monoclinic lanthanum orthoantimonate (C2/c) by r²SCAN+D4 → volume 13.8 Å³ per atom
rhombohedral Pt3Cu2 (R-3m), P = 4 GPa by DFT (r2SCAN) → volume 13.7 Å³ per atom